Relaxed structures from a DFT study of interstitial W in Al7BN8 (Cm)

They can include metastable forms and reference structures, such as a clean host or a free molecule. Learned potentials proposed many of the starting structures, and made any amorphous part.

A periodic cell (Al42B6N48W, charge +1, atomic moments summing to 0.8 μB), relaxed in r2SCAN with forces of up to 0.42 eV/Å left:
97
Lattice="9.7657 0 0.0055 4.8829 -9.1373 0.0027 -0.0177 0 -10.5579" pbc="T T T"
N 8.017 -3.047 -10.494
Al 2.503 -4.609 -9.757
Al 2.502 -1.486 -9.762
Al 7.388 -4.59 -9.672
N 10.432 -4.597 -9.728
Al 7.386 -1.504 -9.678
N 10.431 -1.494 -9.73
N 5.509 -7.65 -9.629
Al 7.391 -7.658 -9.65
N 10.392 -7.578 -9.626
Al 12.274 -7.572 -9.647
N 5.494 -4.566 -9.633
N 5.492 -1.524 -9.633
N 8.23 -4.784 -7.972
Al 4.727 -4.727 -7.964
Al 4.716 -1.358 -7.966
N 8.229 -1.308 -7.977
Al 4.96 -7.593 -7.859
Al 9.843 -7.633 -7.856
N 2.857 -4.766 -7.858
Al 10.159 -4.678 -7.918
Al 10.173 -1.413 -7.918
N 2.849 -1.333 -7.862
N 7.937 -7.776 -7.794
N 12.821 -7.455 -7.792
N 4.779 -3.042 -7.079
B 6.141 -3.03 -7.133
W 8.029 -3.038 -7.065
B 7.328 -9.063 -6.988
Al 12.286 -9.075 -6.992
N 5.747 -9.04 -6.963
Al 7.406 -6.154 -6.995
N 10.632 -6.186 -6.963
B 12.213 -6.162 -6.993
N 5.554 -6.049 -7.025
Al 2.62 -3.049 -6.979
N 10.413 -3.046 -6.982
N 5.551 -0.04 -7.026
N 7.913 -9.128 -5.408
N 12.797 -6.104 -5.403
Al 4.92 -6.079 -5.284
N 8.022 -6.074 -5.261
Al 4.919 -0.013 -5.285
N 8.02 -0.022 -5.261
Al 5.015 -9.113 -5.241
Al 9.9 -6.117 -5.239
N 2.986 -3.047 -5.163
Al 4.844 -3.044 -5.15
Al 10.017 -3.047 -5.122
N 8.148 -3.05 -5.033
N 10.412 -7.663 -4.365
Al 12.291 -7.651 -4.367
N 5.529 -7.566 -4.367
Al 7.408 -7.58 -4.369
N 5.518 -4.563 -4.368
N 5.516 -1.527 -4.366
Al 2.519 -4.603 -4.321
Al 7.413 -4.607 -4.293
N 10.445 -4.628 -4.308
Al 2.518 -1.492 -4.321
Al 7.412 -1.49 -4.294
N 10.443 -1.465 -4.309
Al 4.989 -7.615 -2.594
Al 9.873 -7.613 -2.592
Al 4.995 -4.559 -2.565
Al 9.869 -4.605 -2.555
Al 4.993 -1.532 -2.564
Al 9.869 -1.488 -2.555
N 12.843 -7.743 -2.538
N 7.961 -7.489 -2.541
N 7.953 -4.721 -2.471
N 3.087 -4.454 -2.505
N 3.085 -1.639 -2.505
N 7.953 -1.374 -2.472
N 5.744 -6.093 -1.751
N 10.619 -3.046 -1.756
N 5.582 -9.11 -1.718
Al 7.42 -9.115 -1.716
N 10.627 -9.134 -1.748
B 12.262 -9.131 -1.717
B 7.38 -6.099 -1.718
N 10.465 -6.118 -1.715
Al 12.303 -6.116 -1.713
B 2.498 -3.049 -1.74
N 5.589 -3.045 -1.711
Al 7.425 -3.047 -1.686
N 12.764 -9.111 -0.144
N 7.881 -6.12 -0.146
N 3.041 -3.048 -0.15
Al 4.896 -9.125 -0.021
N 8.074 -9.118 0
Al 9.942 -9.11 -0.007
Al 5.06 -6.117 -0.01
Al 9.779 -6.105 -0.018
N 12.958 -6.112 0.002
Al 4.929 -3.046 -0.001
Al 9.916 -3.046 -0.002

A periodic cell (Al42B6N48W, charge +3, atomic moments summing to 0.8 μB), relaxed in r2SCAN with forces of up to 0.19 eV/Å left:
97
Lattice="9.7657 0 0.0055 4.8829 -9.1373 0.0027 -0.0177 0 -10.5579" pbc="T T T"
Al 4.997 -6.101 -10.535
Al 9.753 -6.115 -10.549
N 12.877 -6.103 -10.459
Al 9.88 -3.047 -10.54
N 3.135 -0.002 -10.541
Al 5 -0.027 -10.549
Al 2.453 -4.518 -9.819
N 5.472 -7.66 -9.669
Al 7.328 -7.656 -9.707
Al 12.243 -7.673 -9.696
Al 7.383 -4.573 -9.71
N 5.527 -4.548 -9.692
Al 7.36 -1.624 -9.663
Al 2.484 -1.473 -9.659
N 10.361 -7.615 -9.615
N 10.364 -4.608 -9.606
N 5.481 -1.563 -9.617
N 10.377 -1.517 -9.62
N 3.24 -4.196 -8.071
N 12.913 -7.954 -7.916
Al 5.047 -7.701 -7.889
Al 9.612 -7.733 -7.948
Al 5.196 -4.491 -7.911
Al 9.707 -4.534 -7.876
Al 9.849 -1.589 -7.863
Al 4.934 -1.509 -7.861
N 7.777 -7.75 -7.81
N 7.813 -4.502 -7.799
N 7.948 -1.848 -7.824
N 3.037 -1.304 -7.787
B 2.872 -5.31 -7.478
N 10.453 -9.081 -6.987
N 10.228 -6.164 -6.957
N 5.402 -6.097 -6.991
Al 7.3 -6.126 -6.96
B 7.338 -3.091 -6.986
N 10.429 -3.106 -6.983
N 5.723 -2.995 -6.978
Al 7.394 -0.357 -7.002
N 0.814 -0.062 -6.992
B 2.421 -0.017 -6.995
Al 2.473 -2.854 -6.942
W 11.914 -6.952 -6.546
N 7.864 -3.063 -5.394
N 2.974 -0.006 -5.397
N 12.844 -9.086 -5.281
N 3.113 -3.076 -5.25
Al 9.757 -3.063 -5.255
Al 4.855 -0.014 -5.255
Al 4.942 -6.106 -5.18
N 7.875 -6.109 -5.217
Al 4.993 -3.048 -5.236
Al 0.126 -0.017 -5.248
Al 9.684 -6.067 -5.093
N 12.817 -6.189 -4.972
N 10.4 -7.626 -4.366
N 10.36 -1.562 -4.356
N 5.494 -1.494 -4.361
N 5.477 -7.638 -4.318
Al 7.336 -7.632 -4.322
N 5.478 -4.574 -4.329
Al 7.336 -4.585 -4.321
N 10.36 -4.559 -4.327
Al 2.474 -4.513 -4.254
Al 2.482 -1.558 -4.347
Al 7.365 -1.527 -4.342
Al 12.272 -7.774 -4.062
Al 4.954 -1.542 -2.577
Al 9.842 -1.53 -2.568
Al 4.988 -7.653 -2.522
Al 9.821 -7.617 -2.534
N 7.925 -7.509 -2.517
N 7.921 -4.717 -2.51
Al 4.954 -4.558 -2.546
Al 9.832 -4.582 -2.536
N 3.041 -4.44 -2.457
N 3.041 -1.659 -2.537
N 7.927 -1.409 -2.528
N 12.838 -7.801 -2.348
N 5.708 -6.1 -1.73
B 7.342 -6.098 -1.72
N 10.441 -6.106 -1.699
Al 12.278 -6.102 -1.652
Al 7.389 -3.061 -1.712
N 10.594 -3.053 -1.726
B 2.466 -3.027 -1.721
N 5.555 -3.04 -1.719
N 0.678 -0.037 -1.701
Al 2.51 -0.028 -1.705
N 5.712 -0.012 -1.735
B 7.355 -0.048 -1.659
N 2.99 -2.996 -0.176
N 7.882 -6.119 -0.135
N 7.858 -0.08 -0.116
N 8.041 -3.078 0.003
Al 4.891 -3.043 -0.017
Al 9.761 -0.04 0.001

A periodic cell (Al42B6N48W, charge +5, atomic moments summing to 0.9 μB), relaxed in r2SCAN with forces of up to 0.40 eV/Å left:
97
Lattice="9.7657 0 0.0055 4.8829 -9.1373 0.0027 -0.0177 0 -10.5579" pbc="T T T"
N 7.975 -9.1 -10.538
Al 4.973 -6.139 -10.546
Al 9.712 -6.075 -10.529
Al 9.731 -0.009 -10.544
N 8.082 -3.03 -10.399
Al 7.186 -1.41 -9.899
Al 2.591 -4.562 -9.823
Al 2.641 -1.559 -9.835
Al 7.226 -4.599 -9.681
N 5.392 -4.548 -9.651
N 5.389 -1.543 -9.676
N 5.451 -7.672 -9.589
Al 7.329 -7.646 -9.608
N 10.336 -7.563 -9.59
Al 12.217 -7.562 -9.628
N 10.375 -4.532 -9.592
N 10.415 -1.567 -9.587
W 8.927 -2.811 -8.439
N 7.908 -1.382 -8.074
N 2.944 -4.564 -7.969
N 3.019 -1.616 -7.999
Al 4.843 -4.606 -7.886
Al 4.912 -1.551 -7.877
Al 9.8 -7.682 -7.83
Al 4.915 -7.553 -7.832
Al 10.832 -4.782 -7.824
N 7.741 -4.324 -7.75
Al 1.201 -1.279 -7.817
N 7.908 -7.653 -7.704
N 12.783 -7.521 -7.723
N 10.452 -3.031 -7.063
Al 12.207 -9.132 -6.951
N 5.504 -6.043 -6.985
Al 2.689 -3.073 -6.961
N 5.496 -0.069 -6.993
N 5.81 -8.921 -6.88
N 10.657 -6.291 -6.883
Al 7.349 -6.018 -6.93
N 5.59 -3.097 -6.944
B 7.282 -8.609 -6.674
B 12.166 -6.537 -6.722
B 7.034 -3.399 -6.694
N 7.867 -9.042 -5.357
N 12.75 -6.184 -5.368
N 7.779 -3.1 -5.406
Al 9.719 -3.074 -5.288
N 7.979 -0.049 -5.26
Al 4.954 -9.122 -5.201
Al 4.885 -6.11 -5.24
N 7.975 -6.076 -5.219
Al 9.833 -6.13 -5.192
N 3.095 -3.054 -5.231
Al 4.947 -3.053 -5.151
Al 4.884 0 -5.243
Al 2.465 -4.578 -4.369
N 10.354 -4.56 -4.401
N 10.344 -1.565 -4.416
Al 2.459 -1.532 -4.37
N 10.364 -7.653 -4.312
Al 12.234 -7.71 -4.296
N 5.479 -7.598 -4.311
Al 7.348 -7.534 -4.259
N 5.472 -4.609 -4.326
Al 7.335 -4.636 -4.268
N 5.467 -1.5 -4.339
Al 7.328 -1.512 -4.334
Al 4.952 -4.579 -2.555
Al 9.832 -4.609 -2.613
N 3.038 -4.462 -2.563
N 3.04 -1.637 -2.56
Al 4.96 -1.519 -2.562
Al 9.822 -1.499 -2.625
N 12.79 -7.762 -2.505
Al 4.938 -7.639 -2.544
Al 9.825 -7.594 -2.54
N 7.911 -7.462 -2.462
N 7.927 -4.701 -2.464
N 7.919 -1.416 -2.507
B 2.492 -3.056 -1.863
N 10.612 -3.05 -1.879
Al 7.365 -9.129 -1.717
N 10.582 -9.123 -1.715
B 12.208 -9.083 -1.73
N 5.703 -6.108 -1.711
B 7.318 -6.119 -1.688
N 10.412 -6.073 -1.676
Al 12.249 -6.108 -1.722
Al 7.415 -3.058 -1.711
N 5.583 -3.049 -1.716
N 0.646 -0.031 -1.697
N 2.972 -3.062 -0.297
N 12.74 -9.075 -0.164
Al 10.128 -3.062 -0.16
N 7.837 -6.092 -0.062
Al 4.868 -3.063 -0.06
Al 9.847 -9.073 0.005
N 12.895 -6.122 0.005

A periodic cell (Al42B6N48W, charge +3, atomic moments summing to 0.8 μB), relaxed in r2SCAN with forces of up to 0.38 eV/Å left:
97
Lattice="9.7657 0 0.0055 4.8829 -9.1373 0.0027 -0.0177 0 -10.5579" pbc="T T T"
Al 4.994 -6.131 -10.534
N 8.027 -3.017 -10.323
Al 2.626 -1.587 -9.857
Al 7.205 -1.337 -9.883
Al 7.319 -4.698 -9.713
Al 2.565 -4.613 -9.706
N 10.464 -4.592 -9.693
N 5.402 -1.531 -9.66
N 10.498 -1.502 -9.69
N 5.487 -7.66 -9.6
Al 7.356 -7.68 -9.619
N 10.354 -7.578 -9.597
Al 12.25 -7.551 -9.629
N 5.473 -4.564 -9.604
W 8.541 -2.798 -8.184
N 7.991 -1.061 -8.159
N 8.198 -4.845 -8.043
N 2.964 -1.782 -8.012
Al 10.114 -4.848 -7.923
Al 4.857 -1.566 -7.869
Al 1.076 -1.371 -7.892
Al 9.819 -7.685 -7.825
Al 4.927 -7.568 -7.844
N 12.807 -7.43 -7.769
N 2.989 -4.795 -7.8
Al 4.922 -4.609 -7.832
N 7.915 -7.77 -7.709
Al 12.196 -8.988 -6.96
B 12.266 -6.167 -6.957
N 5.565 -6.071 -6.972
Al 7.403 -6.096 -6.957
Al 2.527 -3.232 -6.965
N 10.309 -3.07 -7.05
N 5.483 -0.077 -6.989
N 5.798 -8.988 -6.903
N 10.648 -6.232 -6.933
N 5.616 -3.068 -6.892
B 7.265 -8.689 -6.696
B 7.078 -3.024 -6.614
N 7.858 -9.063 -5.355
N 12.765 -6.096 -5.384
N 7.77 -3.043 -5.269
N 7.969 -0.014 -5.261
Al 4.949 -9.122 -5.213
Al 9.76 -9.133 -5.245
Al 4.885 -6.087 -5.247
N 7.996 -6.061 -5.222
Al 9.871 -6.111 -5.221
Al 9.706 -3.053 -5.24
N 3.055 -3.045 -5.247
Al 4.911 -3.051 -5.138
Al 12.25 -7.631 -4.356
Al 2.467 -4.563 -4.356
N 10.35 -4.545 -4.372
Al 2.452 -1.537 -4.361
N 10.341 -1.546 -4.381
N 5.484 -7.587 -4.334
N 10.376 -7.644 -4.343
Al 7.354 -7.532 -4.29
N 5.471 -4.597 -4.311
Al 7.332 -4.624 -4.261
N 5.446 -1.491 -4.319
Al 7.316 -1.451 -4.279
Al 4.94 -7.625 -2.564
Al 9.838 -7.603 -2.574
Al 9.84 -4.596 -2.581
Al 9.838 -1.504 -2.582
N 12.796 -7.739 -2.543
N 7.923 -7.479 -2.504
Al 4.95 -4.573 -2.541
N 3.036 -4.453 -2.547
N 3.03 -1.653 -2.537
Al 4.944 -1.526 -2.54
N 7.927 -1.402 -2.474
N 7.932 -4.695 -2.449
B 2.487 -3.087 -1.788
N 10.591 -3.052 -1.786
Al 7.373 -9.128 -1.722
N 10.589 -9.121 -1.726
B 12.229 -9.065 -1.738
N 5.711 -6.105 -1.714
B 7.341 -6.138 -1.698
N 10.434 -6.097 -1.718
Al 12.269 -6.1 -1.715
Al 7.41 -3.051 -1.672
N 5.582 -3.049 -1.698
N 0.658 0 -1.72
N 12.758 -9.039 -0.214
N 7.87 -6.155 -0.155
N 3.032 -3.119 -0.247
N 8.023 -9.121 0.003
Al 9.859 -9.082 0.001
Al 9.773 -6.1 -0.016
N 12.927 -6.113 0.003
Al 4.904 -3.081 -0.015
Al 10.042 -3.045 -0.033
Al 0.014 -0.004 0

A periodic cell (Al42B6N48W), relaxed in r2SCAN with forces of up to 0.46 eV/Å left:
97
Lattice="9.7657 0 0.0055 4.8829 -9.1373 0.0027 -0.0177 0 -10.5579" pbc="T T T"
Al 4.898 -3.041 -10.553
Al 5 -6.08 -10.518
N 12.885 -6.123 -10.53
Al 9.884 -3.072 -10.515
N 8.003 -3.03 -10.534
Al 0.241 -0.007 -10.412
N 2.975 -0.008 -10.416
Al 4.849 -0.007 -10.44
N 8.138 -0.008 -10.262
N 5.547 -7.563 -9.58
Al 7.388 -7.591 -9.585
N 10.372 -7.619 -9.619
Al 12.266 -7.587 -9.563
Al 2.506 -4.612 -9.65
N 10.392 -4.62 -9.634
N 5.509 -4.531 -9.636
Al 7.389 -4.541 -9.647
Al 2.506 -1.562 -9.588
Al 7.383 -1.566 -9.566
N 10.43 -1.588 -9.577
N 5.49 -1.531 -9.622
Al 4.968 -4.576 -7.865
Al 9.852 -4.574 -7.862
N 7.946 -7.738 -7.761
Al 4.964 -7.587 -7.831
Al 9.852 -7.63 -7.825
N 3.056 -4.701 -7.817
N 7.94 -4.452 -7.814
Al 9.847 -1.564 -7.828
Al 4.971 -1.521 -7.828
N 3.065 -1.415 -7.763
N 12.813 -7.468 -7.737
N 7.93 -1.685 -7.741
N 5.559 -6.072 -6.987
Al 7.397 -6.076 -6.982
N 10.605 -6.094 -7.014
B 12.243 -6.096 -6.981
Al 2.514 -3.077 -6.985
N 5.722 -3.056 -7.016
B 7.36 -3.059 -6.985
N 10.442 -3.078 -6.984
N 0.832 -0.006 -7.03
B 2.478 -0.008 -7
N 5.569 -0.006 -6.976
Al 7.406 -0.008 -6.954
N 12.745 -6.074 -5.417
N 7.862 -3.079 -5.42
N 3.028 -0.008 -5.409
Al 4.878 -6.093 -5.285
N 8.054 -6.072 -5.27
Al 9.921 -6.071 -5.269
N 3.171 -3.079 -5.273
Al 5.038 -3.079 -5.272
Al 9.76 -3.058 -5.282
Al 0.135 -0.007 -5.272
Al 4.915 -0.007 -5.261
N 8.016 -0.007 -5.21
Al 7.395 -7.577 -4.451
Al 2.513 -1.575 -4.453
N 5.561 -7.594 -4.446
Al 12.27 -7.606 -4.366
Al 7.389 -4.613 -4.355
Al 2.508 -4.54 -4.358
N 10.443 -1.556 -4.443
Al 7.388 -1.548 -4.369
N 10.375 -7.62 -4.343
N 5.506 -4.614 -4.34
N 10.39 -4.537 -4.338
N 5.493 -1.53 -4.346
N 13.124 -7.399 -2.705
N 8.242 -1.756 -2.708
Al 4.759 -1.666 -2.651
Al 5.246 -7.527 -2.632
Al 9.64 -7.483 -2.649
N 7.756 -7.405 -2.57
Al 4.951 -4.565 -2.567
Al 9.835 -4.586 -2.565
N 2.873 -1.747 -2.572
Al 10.13 -1.624 -2.629
N 7.93 -4.726 -2.505
N 3.047 -4.427 -2.507
N 4.731 -0.005 -1.79
B 6.136 -0.006 -1.788
N 10.427 -6.12 -1.73
Al 12.28 -6.068 -1.717
N 5.748 -6.014 -1.682
B 7.329 -6.036 -1.725
B 2.446 -3.117 -1.727
Al 7.397 -3.086 -1.719
N 10.632 -3.136 -1.679
N 5.544 -3.03 -1.732
N 0.674 -0.006 -1.702
Al 2.655 -0.007 -1.691
W 7.962 -0.009 -1.716
N 7.914 -6.088 -0.11
N 3.031 -3.065 -0.112
Al 9.798 -6.111 0.006

A periodic cell (Al42B6N48W, charge -1, atomic moments summing to 0.8 μB), relaxed in r2SCAN with forces of up to 0.40 eV/Å left:
97
Lattice="9.7657 0 0.0055 4.8829 -9.1373 0.0027 -0.0177 0 -10.5579" pbc="T T T"
Al 4.86 -9.093 -10.531
Al 9.874 -9.11 -10.504
Al 4.847 -3.009 -10.526
N 7.963 -3.005 -10.511
Al 9.853 -3.013 -10.509
N 3.113 -0.004 -10.512
Al 9.806 -6.062 -10.44
N 12.781 -6.058 -10.432
Al 4.873 -6.042 -10.439
N 7.949 -6.009 -10.191
N 5.463 -7.594 -9.608
Al 7.351 -7.647 -9.586
N 10.371 -7.595 -9.578
Al 12.23 -7.574 -9.578
Al 2.454 -4.548 -9.575
N 5.452 -4.495 -9.576
N 10.362 -4.52 -9.571
Al 2.47 -1.499 -9.625
N 5.48 -1.515 -9.605
Al 7.354 -1.493 -9.613
N 10.352 -1.465 -9.619
Al 7.331 -4.425 -9.476
N 7.888 -7.75 -7.768
Al 4.935 -7.569 -7.825
Al 9.802 -7.603 -7.817
Al 4.919 -4.528 -7.799
Al 9.815 -4.501 -7.807
N 7.895 -1.59 -7.783
Al 4.929 -1.47 -7.83
Al 9.806 -1.491 -7.844
N 3.018 -1.395 -7.819
N 12.789 -7.448 -7.748
N 3.013 -4.655 -7.743
N 7.901 -4.34 -7.699
N 5.662 -9.11 -7.016
B 7.326 -9.132 -7.014
N 5.535 -6.05 -6.974
Al 7.374 -6.057 -6.995
N 10.567 -6.05 -7.002
B 12.212 -6.049 -6.967
N 5.676 -2.991 -6.978
N 10.404 -2.987 -6.961
N 10.399 -9.104 -6.948
Al 12.236 -9.095 -6.945
Al 2.477 -2.994 -6.948
B 7.326 -2.984 -6.942
N 2.932 -0.013 -5.54
N 12.76 -6.04 -5.384
N 7.832 -2.96 -5.404
Al 4.986 -9.118 -5.253
N 8.013 -6.058 -5.273
Al 4.879 -6.045 -5.252
Al 9.708 -9.066 -5.222
N 12.887 -9.102 -5.233
Al 9.892 -6.047 -5.247
N 3.12 -2.986 -5.228
Al 4.988 -2.981 -5.227
Al 9.736 -2.991 -5.248
Al 7.339 -7.62 -4.508
N 5.464 -7.569 -4.362
N 10.444 -7.561 -4.378
Al 12.291 -7.592 -4.354
Al 2.486 -4.493 -4.374
Al 7.364 -4.531 -4.394
N 10.394 -4.499 -4.386
N 5.473 -4.536 -4.333
Al 2.494 -1.48 -4.317
N 10.366 -1.505 -4.321
N 5.454 -1.435 -4.314
Al 7.338 -1.429 -4.332
N 8.262 -8.508 -3.077
N 8.069 -4.197 -2.71
Al 4.963 -7.574 -2.55
Al 9.945 -7.622 -2.593
Al 4.836 -4.456 -2.573
Al 9.921 -4.487 -2.602
Al 9.81 -1.477 -2.553
N 12.769 -7.707 -2.493
N 2.941 -4.423 -2.517
Al 4.875 -1.444 -2.545
N 7.91 -1.253 -2.493
B 7.781 -7.312 -2.437
N 2.986 -1.813 -2.446
N 5.526 -9.116 -1.693
N 10.626 -9.107 -1.673
B 12.227 -9.074 -1.705
Al 12.288 -6.064 -1.65
N 5.247 -5.989 -1.665
N 10.392 -6.038 -1.666
B 2.424 -3.066 -1.719
N 5.515 -2.975 -1.694
N 10.571 -2.999 -1.685
Al 7.351 -2.828 -1.695
Al 2.467 -0.184 -1.666
W 7.349 -5.75 -1.585
N 12.763 -9.092 -0.068
N 2.977 -3.05 -0.07

A periodic cell (Al42B6N48W, charge +2, atomic moments summing to 1.5 μB), relaxed in r2SCAN with forces of up to 0.26 eV/Å left:
97
Lattice="9.7657 0 0.0055 4.8829 -9.1373 0.0027 -0.0177 0 -10.5579" pbc="T T T"
Al 4.995 -6.066 -10.507
Al 9.781 -6.111 -10.546
N 12.884 -6.118 -10.531
Al 9.878 -3.085 -10.505
Al 4.898 -3.041 -10.548
N 8.002 -3.035 -10.534
Al 0.265 -0.007 -10.38
N 2.937 -0.007 -10.438
Al 4.781 -0.007 -10.357
N 8.1 -0.007 -10.333
N 5.528 -7.562 -9.577
Al 7.372 -7.579 -9.581
N 10.38 -7.628 -9.628
Al 2.506 -4.61 -9.638
N 10.394 -4.626 -9.632
N 5.511 -4.525 -9.634
Al 7.389 -4.543 -9.636
Al 2.489 -1.573 -9.583
N 10.411 -1.59 -9.575
N 5.497 -1.522 -9.631
Al 12.271 -7.559 -9.543
Al 7.388 -1.593 -9.547
Al 4.972 -4.576 -7.861
Al 9.856 -4.575 -7.858
N 7.948 -7.739 -7.775
Al 4.968 -7.584 -7.816
Al 9.856 -7.627 -7.819
N 3.059 -4.706 -7.813
N 7.943 -4.447 -7.81
Al 9.851 -1.567 -7.814
Al 4.974 -1.524 -7.822
N 3.067 -1.414 -7.777
N 12.819 -7.475 -7.737
N 7.936 -1.678 -7.741
N 5.569 -6.07 -6.987
Al 7.405 -6.075 -6.983
N 10.612 -6.096 -7.012
B 12.243 -6.085 -6.986
Al 2.523 -3.078 -6.986
N 5.729 -3.054 -7.015
B 7.361 -3.069 -6.99
N 10.452 -3.08 -6.984
N 0.838 -0.006 -7.032
B 2.48 -0.008 -7.013
N 5.569 -0.006 -6.976
Al 7.404 -0.008 -6.958
N 12.752 -6.063 -5.415
N 7.87 -3.09 -5.418
N 3.026 -0.008 -5.42
Al 4.884 -6.077 -5.294
N 8.063 -6.086 -5.266
Al 9.93 -6.075 -5.27
N 3.18 -3.066 -5.269
Al 5.047 -3.077 -5.273
Al 9.767 -3.075 -5.291
Al 0.133 -0.007 -5.283
Al 4.914 -0.007 -5.266
N 8.017 -0.007 -5.212
Al 7.383 -7.589 -4.476
Al 2.499 -1.564 -4.479
N 5.544 -7.59 -4.447
Al 12.28 -7.592 -4.415
Al 7.394 -4.626 -4.362
Al 2.512 -4.527 -4.365
Al 7.398 -1.56 -4.418
N 10.427 -1.561 -4.444
N 10.388 -7.632 -4.324
N 5.513 -4.61 -4.336
N 10.397 -4.541 -4.334
N 5.505 -1.52 -4.327
Al 9.593 -7.44 -2.674
N 13.096 -7.432 -2.688
Al 4.71 -1.711 -2.677
N 8.214 -1.721 -2.69
Al 5.291 -7.497 -2.645
N 7.731 -7.444 -2.566
Al 4.965 -4.551 -2.57
Al 9.847 -4.601 -2.568
N 2.846 -1.708 -2.568
Al 10.175 -1.653 -2.641
N 7.939 -4.74 -2.506
N 3.058 -4.412 -2.507
N 4.804 -0.006 -1.759
B 6.129 -0.007 -1.803
N 10.438 -6.143 -1.727
N 5.743 -6.003 -1.673
B 7.327 -6.027 -1.697
Al 12.287 -6.03 -1.704
B 2.445 -3.125 -1.7
Al 7.405 -3.123 -1.707
N 10.627 -3.148 -1.672
N 5.555 -3.007 -1.73
N 0.613 -0.006 -1.702
Al 2.591 -0.007 -1.692
W 8.082 -0.009 -1.735
N 7.908 -6.091 -0.119
N 3.025 -3.061 -0.122

A periodic cell (Al42B6N48W, charge -2), relaxed in r2SCAN with forces of up to 0.45 eV/Å left:
97
Lattice="9.7657 0 0.0055 4.8829 -9.1373 0.0027 -0.0177 0 -10.5579" pbc="T T T"
Al 7.368 -4.625 -9.819
Al 7.367 -1.467 -9.82
Al 2.506 -4.581 -9.707
N 5.492 -4.564 -9.7
N 10.415 -4.591 -9.738
Al 2.506 -1.511 -9.708
N 5.49 -1.527 -9.7
N 10.415 -1.5 -9.738
N 5.478 -7.654 -9.648
Al 7.36 -7.682 -9.637
N 10.361 -7.573 -9.645
Al 12.244 -7.547 -9.635
N 8.067 -4.887 -8.124
N 8.064 -1.207 -8.123
Al 9.906 -4.656 -7.959
Al 9.904 -1.434 -7.959
Al 4.935 -7.599 -7.877
Al 9.817 -7.629 -7.874
N 3.005 -4.696 -7.859
Al 4.929 -4.589 -7.912
Al 4.929 -1.5 -7.911
N 3.006 -1.396 -7.859
N 7.913 -7.824 -7.8
N 12.796 -7.406 -7.797
N 5.48 -3.043 -7.116
W 7.784 -3.047 -7.082
N 10.38 -3.044 -7.129
N 5.729 -9.113 -7.034
N 10.425 -9.136 -7.026
Al 12.264 -9.065 -7.008
Al 7.381 -6.165 -7.011
N 5.542 -6.091 -7.03
N 10.613 -6.115 -7.032
B 12.233 -6.089 -7.032
Al 2.515 -3.046 -7.032
B 2.468 -0.005 -7.04
N 12.774 -6.066 -5.433
N 3.009 -0.029 -5.438
Al 9.774 -9.135 -5.308
N 12.904 -9.064 -5.261
N 8.021 -6.166 -5.264
Al 4.891 -6.094 -5.311
Al 9.894 -6.085 -5.292
N 3.144 -3.046 -5.292
Al 5.101 -3.046 -5.314
Al 9.842 -3.046 -5.295
Al 0.128 -0.004 -5.297
B 7.815 -3.049 -5.206
Al 7.386 -7.658 -4.39
N 5.511 -7.596 -4.393
N 10.393 -7.632 -4.391
Al 12.267 -7.573 -4.387
N 5.476 -4.625 -4.351
N 10.442 -4.574 -4.401
Al 2.535 -4.533 -4.395
Al 2.534 -1.56 -4.395
N 5.477 -1.466 -4.352
N 10.44 -1.516 -4.401
Al 7.349 -4.789 -4.203
Al 7.35 -1.305 -4.203
N 8.112 -3.046 -3.812
Al 4.946 -7.632 -2.618
N 7.925 -7.598 -2.564
Al 9.828 -7.597 -2.615
N 12.806 -7.635 -2.561
Al 4.963 -4.574 -2.577
Al 9.776 -4.579 -2.649
Al 4.963 -1.517 -2.578
Al 9.776 -1.512 -2.648
N 3.05 -4.419 -2.538
N 3.048 -1.675 -2.539
N 7.89 -4.971 -2.399
N 7.891 -1.122 -2.399
Al 7.448 -3.046 -1.936
N 10.427 -6.082 -1.762
B 2.465 -3.048 -1.779
N 5.587 -3.045 -1.773
N 10.573 -3.046 -1.802
N 0.661 -0.008 -1.767
N 10.561 -9.083 -1.741
B 12.242 -9.023 -1.694
B 7.358 -6.205 -1.695
N 5.68 -6.145 -1.743
Al 12.259 -6.048 -1.729
Al 2.493 -0.046 -1.733
N 12.752 -9.019 -0.161
N 7.869 -6.21 -0.164
N 3.026 -3.047 -0.172
Al 4.882 -9.131 -0.052
Al 4.93 -3.046 -0.053
N 8.015 -3.046 -0.078
Al 9.882 -9.108 -0.006
Al 4.999 -6.12 -0.01
Al 9.765 -6.098 -0.05
N 12.902 -6.08 -0.002
Al 9.9 -3.045 -0.049
N 3.136 -0.011 -0.006
